Relaxed structures from a DFT study of these cases:
- a Si dangling bond (backed by two Si and one O) with Sb in place of the Si near the interface of Al2O3 on Si(001)
- a Si dangling bond (backed by two Si and one O) near the interface of Al2O3 on Si(001)

They can include metastable forms and reference structures, such as a clean host or a free molecule. Learned potentials proposed many of the starting structures, and made any amorphous part.

A periodic cell (Al54H3O93SbSi103, charge -4), relaxed in r2SCAN:
254
Lattice="10.8885 0 0 0 10.8885 0 0.0498 0.3116 31.9149" pbc="T T T"
O 4.08 7.077 0.132
Sb 3.503 2.222 0.445
Si 0.17 5.503 0.356
Si 6.031 10.431 0.525
Si 8.397 2.585 0.558
Si 5.155 5.898 0.552
Si 10.749 0.446 0.694
Si 3.086 8.251 0.717
Si 7.772 8.757 0.652
Si 9.677 4.179 1.799
Si 6.865 6.947 1.849
Si 1.395 6.981 1.795
Si 6.905 1.332 1.859
Si 1.547 1.502 1.932
Si 4.168 4.22 1.885
Si 9.548 9.684 1.883
Si 4.351 9.671 2.02
Si 8.291 5.554 3.148
Si 0.105 2.849 3.248
Si 5.586 2.853 3.168
Si 2.733 5.564 3.197
Si 0.089 8.316 3.204
Si 2.856 0.103 3.27
Si 8.269 0.126 3.346
Si 5.583 8.23 3.37
Si 4.208 1.516 4.583
Si 1.436 4.222 4.627
Si 6.957 4.18 4.571
Si 4.144 6.866 4.617
Si 9.612 6.936 4.567
Si 1.481 9.624 4.617
Si 9.664 1.489 4.651
Si 6.928 9.621 4.7
Si 5.556 5.524 5.939
Si 0.132 0.109 5.979
Si 5.538 0.138 5.986
Si 2.826 2.85 5.96
Si 8.293 2.857 5.99
Si 0.081 5.587 5.972
Si 2.813 8.248 5.983
Si 8.292 8.263 6.014
Si 1.471 1.484 7.347
Si 4.189 4.197 7.326
Si 6.891 6.901 7.339
Si 4.167 9.64 7.338
Si 9.654 9.651 7.348
Si 6.913 1.494 7.355
Si 9.633 4.218 7.361
Si 1.455 6.921 7.365
Si 2.808 0.107 8.706
Si 8.284 0.122 8.702
Si 0.102 2.841 8.709
Si 5.533 2.852 8.697
Si 2.834 5.552 8.696
Si 8.258 5.568 8.71
Si 0.108 8.303 8.711
Si 5.538 8.28 8.694
Si 4.172 1.479 10.045
Si 9.623 1.488 10.101
Si 1.464 4.202 10.062
Si 6.894 4.207 10.069
Si 4.184 6.916 10.077
Si 9.61 6.968 10.057
Si 6.919 9.639 10.054
Si 1.44 9.657 10.103
Si 5.574 0.152 11.363
Si 2.792 2.81 11.392
Si 8.215 2.835 11.433
Si 0.093 5.6 11.362
Si 5.586 5.591 11.438
Si 2.802 8.267 11.413
Si 8.258 8.297 11.441
Si 0.083 0.129 11.477
Si 4.206 4.154 12.691
Si 9.572 4.282 12.695
Si 4.228 9.66 12.665
Si 1.445 1.505 12.833
Si 6.868 1.468 12.842
Si 1.419 6.918 12.786
Si 6.949 6.945 12.861
Si 9.561 9.672 12.855
Si 10.873 2.933 14.023
Si 2.855 5.498 13.978
Si 2.902 10.972 14.029
Si 0.031 8.264 14.142
Si 5.567 8.398 14.08
Si 5.488 2.836 14.159
Si 8.314 5.558 14.206
Si 8.182 0.148 14.272
Si 4.187 6.946 15.242
Si 1.469 4.176 15.338
Si 1.491 9.65 15.341
Si 4.116 1.46 15.546
Si 9.527 1.666 15.514
Si 6.875 4.176 15.52
Si 9.626 6.942 15.664
Si 6.785 9.679 15.702
Si 0.504 0.59 16.36
Si 2.163 2.271 16.519
Si 5.733 5.889 16.614
Si 2.706 8.111 16.58
Si 0.547 5.807 16.707
Si 7.982 2.716 17.029
Si 7.988 8.092 17
Si 5.606 0.429 17.061
O 1.611 6.999 17.168
O 6.87 6.897 17.309
O 6.976 1.382 17.519
H 4.949 5.33 17.735
H 0.175 0.292 17.795
O 3.595 8.713 17.785
O 2.164 2.374 18.202
O 0.421 5.052 18.172
O 8.519 8.743 18.386
O 8.308 3.325 18.479
O 5.194 0.386 18.724
Al 1.587 0.851 19.21
Al 1.025 3.625 19.198
O 1.49 10.022 19.296
Al 7.001 0.887 19.391
Al 3.704 8.268 19.44
O 8.763 0.599 19.6
O 2.455 4.663 19.613
O 5.405 7.604 19.616
O 0.325 2.045 19.672
Al 1.127 6.045 19.715
O 5.361 4.7 19.842
O 7.899 5.59 19.869
Al 8.63 9.62 19.917
Al 6.234 6.138 20.037
O 2.228 7.466 20.003
Al 7.655 3.754 20.14
O 10.669 7.211 20.087
O 6.574 2.299 20.316
O 6.899 10.153 20.314
Al 4.406 0.228 20.392
Al 0.837 8.776 20.354
O 2.855 1.064 20.476
O 0.201 4.69 20.53
Al 9.818 1.585 20.617
Al 3.857 4.419 20.592
Al 9.117 6.597 20.71
O 4.26 9.416 20.676
O 10.147 9.619 20.803
Al 5.994 8.719 20.955
O 8.068 8.082 21.085
O 9.067 3.113 21.175
O 4.092 3.018 21.642
O 6.099 6.593 21.792
O 5.221 0.731 21.901
O 10.572 0.918 22.045
Al 2.72 1.922 22.025
O 3.387 5.486 22.024
Al 5.827 2.507 22.074
O 6.924 4.049 22.063
Al 10.462 4.393 22.14
O 1.343 9.197 22.116
O 9.083 5.665 22.247
O 1.465 3.166 22.334
Al 10.6 10.021 22.517
O 6.182 9.132 22.721
Al 4.643 6.453 22.754
O 7.357 1.661 22.907
Al 8.186 8.422 22.885
Al 6.653 10.925 22.88
Al 8.31 3.119 22.986
Al 2.165 4.64 23.014
O 0.71 5.601 23.06
Al 7.201 5.566 23.113
O 3.953 7.949 23.233
O 9.973 8.284 23.181
O 8.333 10.201 23.218
O 2.083 0.909 23.3
Al 2.397 8.742 23.404
O 10.049 3.146 23.468
Al 0.364 1.755 23.553
O 5.321 2.769 23.978
O 5.468 5.564 23.993
Al 10.873 6.97 23.961
O 7.617 7.15 23.971
Al 4.942 9.192 24.246
O 10.689 10.82 24.246
O 7.936 4.348 24.333
O 2.979 4.078 24.442
O 5.743 10.827 24.482
O 1.437 7.837 24.584
O 3.188 9.784 24.639
Al 4.73 4.22 24.759
Al 9.067 10.508 24.829
Al 2.154 0.43 25.07
Al 5.097 1.435 25.074
O 1.014 2.017 25.323
O 10.208 6.145 25.36
O 3.454 1.532 25.571
Al 8.821 5.085 25.633
O 5.61 8.274 25.622
Al 7.322 7.705 25.662
O 8.487 9.072 25.676
Al 2.284 3.132 25.907
O 8.476 0.65 26.149
Al 1.917 8.406 26.24
O 1.437 10.206 26.449
O 4.488 4.438 26.522
O 1.769 4.913 26.494
O 7.665 6.126 26.465
O 5.852 2.056 26.566
O 3.371 7.407 26.826
O 9.83 4.27 26.872
Al 0.253 5.714 26.946
Al 7.33 1.418 27.205
Al 3.248 5.64 27.163
O 0.671 7.524 27.151
Al 8.175 9.79 27.345
Al 5.085 8.123 27.416
O 2.866 2.815 27.611
O 7.153 8.335 27.608
Al 4.7 2.894 27.697
Al 0.432 10.912 27.782
O 9.898 9.794 27.902
Al 9.658 3.041 28.081
O 7.94 2.686 28.216
Al 7.514 6.653 28.189
O 7.025 10.918 28.218
O 5.596 6.602 28.321
O 10.555 1.548 28.388
O 4.638 9.474 28.358
Al 10.569 8.197 28.459
O 9.27 7.065 28.62
O 0.419 5.449 28.772
O 4.468 1.405 28.856
O 1.841 11.1 28.932
Al 2.722 1.745 29.005
O 5.568 3.833 28.964
O 3.219 5.323 28.97
Al 5.42 10.782 29.144
O 7.901 5.254 29.256
Al 4.941 5.433 29.46
Al 7.232 3.678 29.564
O 9.895 3.614 29.742
Al 9.676 5.561 29.661
O 0.638 8.726 29.736
Al 1.697 4.685 29.756
O 1.573 2.86 29.851
Al 10.853 2.136 30.21
Al 1.496 10.034 30.34
O 5.762 10.84 30.852
O 0.459 0.468 31.039
O 5.598 5.588 31.029
O 7.545 3.178 31.17
O 9.943 6.258 31.234
H 8.246 8.693 31.183
O 1.412 5.135 31.4
O 2.676 9.574 31.461
O 9.808 1.977 31.872

A periodic cell (Al54H3O93SbSi103, charge -2), relaxed in r2SCAN:
254
Lattice="10.8885 0 0 0 10.8885 0 0.0498 0.3116 31.9149" pbc="T T T"
O 4.086 7.088 0.114
Si 0.181 5.5 0.345
Sb 3.505 2.229 0.465
Si 8.403 2.586 0.545
Si 5.155 5.907 0.535
Si 6.041 10.429 0.51
Si 7.778 8.755 0.63
Si 10.746 0.443 0.678
Si 3.091 8.262 0.694
Si 6.907 1.335 1.841
Si 9.681 4.18 1.782
Si 6.869 6.95 1.827
Si 1.401 6.989 1.77
Si 1.536 1.503 1.922
Si 4.166 4.239 1.877
Si 9.548 9.682 1.864
Si 4.356 9.676 2.001
Si 5.581 2.854 3.135
Si 8.292 5.554 3.12
Si 2.859 0.108 3.241
Si 0.101 2.852 3.23
Si 2.73 5.577 3.178
Si 0.091 8.318 3.177
Si 8.269 0.127 3.321
Si 5.586 8.232 3.344
Si 6.957 4.18 4.539
Si 9.611 6.937 4.535
Si 4.206 1.522 4.551
Si 9.663 1.488 4.624
Si 1.436 4.226 4.599
Si 4.146 6.87 4.589
Si 1.483 9.628 4.585
Si 6.928 9.624 4.671
Si 0.131 0.109 5.949
Si 2.827 2.855 5.93
Si 5.557 5.526 5.907
Si 0.078 5.59 5.94
Si 5.535 0.144 5.952
Si 8.294 2.859 5.957
Si 2.813 8.252 5.951
Si 8.293 8.265 5.983
Si 1.471 1.486 7.31
Si 6.913 1.496 7.317
Si 4.192 4.202 7.293
Si 9.633 4.219 7.324
Si 1.456 6.922 7.327
Si 6.891 6.902 7.303
Si 4.167 9.644 7.3
Si 9.654 9.652 7.315
Si 2.81 0.11 8.674
Si 8.283 0.122 8.67
Si 0.097 2.842 8.679
Si 5.534 2.857 8.667
Si 2.835 5.557 8.668
Si 8.258 5.565 8.68
Si 0.108 8.302 8.681
Si 5.536 8.285 8.663
Si 4.173 1.482 10.011
Si 1.463 4.206 10.027
Si 6.895 4.209 10.043
Si 4.183 6.922 10.049
Si 9.613 6.96 10.025
Si 6.912 9.647 10.023
Si 9.617 1.488 10.068
Si 1.442 9.656 10.069
Si 5.566 0.155 11.353
Si 2.799 2.82 11.373
Si 8.219 2.838 11.423
Si 0.09 5.594 11.352
Si 5.58 5.591 11.423
Si 2.806 8.277 11.404
Si 8.256 8.298 11.42
Si 0.072 0.12 11.455
Si 4.208 4.157 12.685
Si 9.579 4.274 12.693
Si 4.22 9.673 12.667
Si 1.443 1.5 12.794
Si 6.867 1.468 12.827
Si 1.422 6.918 12.767
Si 6.941 6.948 12.841
Si 9.558 9.667 12.836
Si 10.874 2.921 14.046
Si 2.86 5.5 13.996
Si 5.563 8.404 14.097
Si 2.89 10.981 14.059
Si 5.488 2.845 14.171
Si 8.309 5.553 14.216
Si 0.026 8.264 14.152
Si 8.18 11.018 14.27
Si 4.181 6.955 15.258
Si 1.466 4.182 15.35
Si 1.466 9.664 15.361
Si 9.521 1.644 15.52
Si 6.868 4.181 15.541
Si 4.115 1.472 15.571
Si 9.62 6.941 15.667
Si 6.781 9.682 15.721
Si 0.484 0.593 16.409
Si 2.166 2.286 16.583
Si 5.72 5.888 16.646
Si 2.699 8.127 16.608
Si 0.535 5.802 16.732
Si 7.993 8.097 17.019
Si 5.595 0.434 17.115
Si 7.982 2.712 17.064
O 1.596 7.006 17.142
O 6.876 6.9 17.283
O 6.971 1.381 17.528
H 0.161 0.31 17.837
H 4.939 5.332 17.768
O 3.606 8.712 17.797
O 2.164 2.369 18.245
O 0.427 5.04 18.172
O 8.54 8.752 18.382
O 8.333 3.332 18.491
O 5.173 0.398 18.75
Al 1.594 0.865 19.291
Al 0.988 3.645 19.27
O 1.496 10.039 19.282
Al 7.008 0.881 19.44
Al 3.733 8.26 19.459
O 8.767 0.6 19.614
O 5.432 7.605 19.608
O 0.316 2.049 19.702
O 2.425 4.673 19.654
O 5.329 4.726 19.838
Al 1.128 6.066 19.752
O 7.906 5.586 19.882
Al 8.64 9.606 19.937
O 2.238 7.481 19.995
Al 6.24 6.133 20.071
O 10.678 7.238 20.085
Al 7.688 3.756 20.18
O 6.585 2.316 20.319
O 6.904 10.133 20.292
Al 4.398 0.226 20.447
Al 0.849 8.798 20.364
O 2.852 1.068 20.538
O 0.125 4.739 20.517
Al 3.847 4.435 20.622
Al 9.816 1.566 20.66
Al 9.148 6.57 20.734
O 4.273 9.409 20.692
O 10.164 9.642 20.804
Al 6.013 8.706 20.974
O 8.095 8.078 21.089
O 9.086 3.102 21.201
O 4.103 3.028 21.657
O 6.11 6.621 21.804
O 5.26 0.733 21.909
O 3.408 5.522 22.035
O 10.575 0.911 22.081
Al 2.685 1.993 22.054
Al 5.839 2.518 22.096
O 6.938 4.06 22.063
O 1.356 9.217 22.123
O 1.472 3.286 22.234
Al 10.521 4.377 22.173
O 9.098 5.647 22.272
Al 10.594 10.011 22.536
O 6.206 9.142 22.729
Al 4.665 6.471 22.782
O 7.382 1.671 22.913
Al 8.192 8.422 22.896
Al 6.678 10.936 22.905
Al 8.335 3.129 23.006
Al 2.184 4.691 23.027
O 0.726 5.641 23.064
Al 7.224 5.566 23.134
O 9.983 8.29 23.184
O 8.354 10.203 23.22
O 2.047 0.999 23.336
O 3.967 7.962 23.252
Al 2.413 8.759 23.413
O 10.081 3.134 23.499
Al 0.306 1.689 23.653
O 5.338 2.772 23.98
O 5.485 5.556 24
Al 10.884 6.989 23.985
O 7.626 7.152 23.982
O 7.953 4.345 24.344
Al 4.957 9.211 24.255
O 10.677 10.816 24.276
O 2.978 4.064 24.435
O 5.776 10.837 24.5
O 1.45 7.864 24.599
O 3.217 9.844 24.589
Al 4.732 4.216 24.765
Al 9.053 10.504 24.85
Al 2.19 0.444 25.093
Al 5.118 1.443 25.086
O 1.006 1.994 25.396
O 10.215 6.153 25.37
O 3.474 1.556 25.581
Al 8.828 5.091 25.646
O 5.612 8.28 25.627
Al 7.32 7.705 25.675
O 8.484 9.071 25.69
Al 2.28 3.14 25.923
O 8.486 0.659 26.159
Al 1.91 8.396 26.271
O 1.462 10.199 26.443
O 4.482 4.435 26.523
O 1.772 4.92 26.49
O 7.664 6.125 26.471
O 5.863 2.063 26.578
O 3.371 7.409 26.831
O 9.836 4.276 26.88
Al 0.255 5.713 26.958
Al 7.337 1.419 27.216
Al 3.251 5.643 27.168
O 0.669 7.522 27.172
Al 5.086 8.124 27.422
Al 8.179 9.784 27.365
O 2.859 2.823 27.622
O 7.153 8.333 27.619
Al 4.697 2.893 27.7
Al 0.433 10.927 27.753
O 9.912 9.795 27.907
Al 9.661 3.045 28.084
O 7.947 2.685 28.226
Al 7.515 6.65 28.197
O 7.028 10.916 28.225
O 5.595 6.599 28.32
O 10.565 1.556 28.385
O 4.632 9.474 28.359
Al 10.569 8.197 28.482
O 9.27 7.062 28.627
O 0.424 5.441 28.778
O 4.461 1.402 28.858
O 1.83 11.086 28.92
Al 2.715 1.729 28.991
O 5.565 3.829 28.967
O 3.221 5.32 28.974
Al 5.418 10.781 29.138
O 7.903 5.251 29.262
Al 4.942 5.43 29.455
Al 7.229 3.676 29.562
O 9.907 3.612 29.749
Al 9.678 5.556 29.661
Al 1.703 4.675 29.755
O 0.627 8.695 29.781
O 1.595 2.844 29.875
Al 10.861 2.13 30.2
Al 1.489 10.024 30.33
O 5.761 10.847 30.848
O 0.458 0.463 31.032
O 5.598 5.58 31.026
O 7.539 3.179 31.17
O 9.947 6.251 31.236
H 8.254 8.69 31.164
O 1.428 5.124 31.405
O 2.685 9.598 31.451
O 9.806 1.973 31.868

A periodic cell (Al54H3O93SbSi103, charge -1, net moment 1 μB), relaxed in r2SCAN:
254
Lattice="10.8885 0 0 0 10.8885 0 0.0498 0.3116 31.9149" pbc="T T T"
O 4.081 7.079 0.125
Si 0.207 5.47 0.336
Sb 3.381 2.354 0.464
Si 8.412 2.586 0.53
Si 5.158 5.905 0.53
Si 6.043 10.423 0.496
Si 7.776 8.752 0.622
Si 10.738 0.422 0.661
Si 3.082 8.259 0.685
Si 6.917 1.337 1.832
Si 9.685 4.178 1.775
Si 1.398 6.981 1.76
Si 6.866 6.953 1.821
Si 4.177 4.277 1.935
Si 9.536 9.679 1.862
Si 1.488 1.485 1.964
Si 4.351 9.666 1.993
Si 8.294 5.559 3.11
Si 5.594 2.841 3.165
Si 2.713 5.597 3.209
Si 0.081 8.31 3.166
Si 2.871 0.1 3.259
Si 8.256 0.122 3.324
Si 0.079 2.864 3.259
Si 5.586 8.237 3.346
Si 6.954 4.202 4.536
Si 9.606 6.939 4.537
Si 4.204 1.52 4.577
Si 9.64 1.489 4.633
Si 1.428 4.229 4.617
Si 4.139 6.891 4.6
Si 1.463 9.629 4.575
Si 6.923 9.623 4.679
Si 0.119 0.112 5.949
Si 2.818 2.859 5.944
Si 5.546 5.535 5.911
Si 5.534 0.137 5.968
Si 8.272 2.863 5.962
Si 0.067 5.595 5.95
Si 2.803 8.27 5.956
Si 8.287 8.264 5.989
Si 1.459 1.486 7.316
Si 6.902 1.499 7.329
Si 4.185 4.208 7.3
Si 9.616 4.225 7.329
Si 1.444 6.933 7.331
Si 6.884 6.906 7.31
Si 4.157 9.649 7.313
Si 9.647 9.652 7.32
Si 2.798 0.114 8.683
Si 8.276 0.125 8.675
Si 0.083 2.845 8.679
Si 5.525 2.862 8.675
Si 2.826 5.565 8.668
Si 8.247 5.569 8.69
Si 0.098 8.306 8.69
Si 5.526 8.286 8.67
Si 4.162 1.488 10.015
Si 1.45 4.211 10.023
Si 9.604 6.964 10.031
Si 6.904 9.65 10.026
Si 9.609 1.49 10.072
Si 6.886 4.211 10.051
Si 4.174 6.924 10.054
Si 1.433 9.659 10.076
Si 5.556 0.158 11.354
Si 2.787 2.825 11.375
Si 8.21 2.839 11.428
Si 0.081 5.596 11.354
Si 5.571 5.592 11.429
Si 2.797 8.278 11.409
Si 8.247 8.301 11.425
Si 0.064 0.122 11.46
Si 4.198 4.158 12.688
Si 9.571 4.276 12.696
Si 4.212 9.674 12.669
Si 1.434 1.504 12.798
Si 6.858 1.468 12.831
Si 1.412 6.919 12.77
Si 6.933 6.951 12.845
Si 9.549 9.668 12.841
Si 10.865 2.923 14.048
Si 2.85 5.501 13.998
Si 5.555 8.407 14.099
Si 2.882 10.982 14.059
Si 5.478 2.845 14.172
Si 8.3 5.555 14.219
Si 10.905 8.264 14.154
Si 8.171 11.019 14.272
Si 4.173 6.956 15.256
Si 1.459 4.181 15.352
Si 1.459 9.665 15.361
Si 9.513 1.645 15.519
Si 6.859 4.18 15.541
Si 4.109 1.47 15.571
Si 9.613 6.94 15.67
Si 6.774 9.68 15.722
Si 0.474 0.591 16.41
Si 2.16 2.282 16.582
Si 5.71 5.886 16.645
Si 2.693 8.128 16.608
Si 0.53 5.801 16.734
Si 7.985 8.094 17.02
Si 5.59 0.432 17.116
Si 7.974 2.71 17.063
O 1.589 7.008 17.138
O 6.868 6.896 17.278
O 6.966 1.379 17.524
H 0.149 0.302 17.835
H 4.926 5.33 17.765
O 3.605 8.709 17.793
O 2.165 2.363 18.242
O 0.426 5.037 18.173
O 8.532 8.75 18.381
O 8.328 3.331 18.488
O 5.173 0.39 18.75
Al 1.595 0.861 19.292
Al 0.989 3.642 19.269
O 1.496 10.036 19.274
Al 7.006 0.876 19.44
Al 3.735 8.256 19.456
O 8.766 0.596 19.609
O 2.428 4.667 19.65
O 5.434 7.604 19.602
O 0.316 2.045 19.698
O 5.336 4.721 19.832
Al 1.13 6.062 19.753
O 7.907 5.584 19.878
Al 8.639 9.604 19.936
O 2.239 7.477 19.991
Al 6.242 6.131 20.063
O 10.679 7.233 20.083
Al 7.682 3.754 20.177
O 6.584 2.311 20.319
O 6.904 10.133 20.301
Al 4.399 0.218 20.448
Al 0.85 8.793 20.358
O 2.854 1.062 20.535
O 0.132 4.733 20.519
Al 3.852 4.431 20.614
Al 9.814 1.564 20.654
Al 9.147 6.569 20.73
O 4.273 9.401 20.695
O 10.165 9.638 20.8
Al 6.014 8.698 20.974
O 8.096 8.075 21.087
O 9.084 3.1 21.198
O 4.104 3.025 21.655
O 6.11 6.622 21.798
O 5.255 0.729 21.913
Al 2.691 1.986 22.05
O 3.408 5.516 22.029
O 10.577 0.908 22.075
Al 5.839 2.513 22.092
O 6.937 4.057 22.062
O 1.358 9.213 22.118
O 1.47 3.272 22.241
Al 10.515 4.374 22.169
O 9.098 5.646 22.27
Al 10.599 10.009 22.529
O 6.205 9.137 22.731
Al 4.665 6.466 22.775
O 7.38 1.667 22.914
Al 8.194 8.419 22.891
Al 6.677 10.93 22.901
Al 8.333 3.124 23.002
Al 2.184 4.685 23.018
O 0.726 5.634 23.061
Al 7.226 5.563 23.128
O 9.985 8.289 23.182
O 8.352 10.199 23.221
O 2.053 0.991 23.332
O 3.97 7.955 23.254
Al 2.417 8.753 23.406
O 10.077 3.131 23.498
Al 0.31 1.69 23.639
O 5.337 2.767 23.98
O 5.487 5.556 23.997
Al 10.885 6.986 23.974
O 7.63 7.148 23.979
O 7.951 4.342 24.342
Al 4.961 9.204 24.252
O 10.68 10.814 24.271
O 2.98 4.064 24.431
O 5.779 10.831 24.503
O 1.453 7.856 24.593
O 3.219 9.833 24.592
Al 4.735 4.215 24.757
Al 9.058 10.496 24.843
Al 2.192 0.438 25.08
Al 5.117 1.437 25.081
O 1.004 1.989 25.391
O 10.218 6.156 25.368
O 3.474 1.55 25.586
Al 8.831 5.092 25.636
O 5.62 8.279 25.632
Al 7.326 7.701 25.668
O 8.494 9.064 25.693
Al 2.276 3.138 25.903
O 8.499 0.642 26.172
Al 1.919 8.392 26.256
O 1.462 10.194 26.429
O 4.485 4.429 26.521
O 1.773 4.919 26.484
O 7.67 6.125 26.471
O 5.863 2.056 26.578
O 3.379 7.405 26.831
O 9.837 4.281 26.88
Al 0.259 5.717 26.944
Al 7.339 1.413 27.21
Al 3.252 5.64 27.154
O 0.681 7.523 27.176
Al 5.094 8.121 27.419
Al 8.185 9.783 27.36
O 2.844 2.824 27.612
O 7.161 8.333 27.63
Al 4.691 2.892 27.686
Al 0.425 10.922 27.718
O 9.918 9.791 27.921
Al 9.672 3.041 28.071
O 7.961 2.674 28.224
Al 7.525 6.648 28.192
O 7.028 10.916 28.228
O 5.607 6.596 28.324
O 10.595 1.562 28.372
O 4.63 9.463 28.369
Al 10.577 8.19 28.485
O 9.281 7.051 28.629
O 0.435 5.429 28.772
O 4.447 1.394 28.852
Al 2.704 1.689 28.933
O 1.817 11.053 28.904
O 5.565 3.813 28.965
O 3.228 5.306 28.968
Al 5.418 10.778 29.126
O 7.909 5.242 29.265
Al 4.95 5.421 29.439
Al 7.232 3.665 29.546
Al 9.688 5.546 29.648
O 9.937 3.596 29.743
Al 1.71 4.658 29.73
O 0.613 8.655 29.816
O 1.649 2.807 29.91
Al 10.883 2.114 30.18
Al 1.483 9.996 30.314
O 5.746 10.864 30.844
O 0.466 0.452 31.026
O 5.569 5.546 31.032
H 8.24 8.701 31.149
O 7.548 3.172 31.159
O 9.976 6.221 31.23
O 1.455 5.067 31.407
O 2.684 9.6 31.447
O 9.814 1.964 31.872
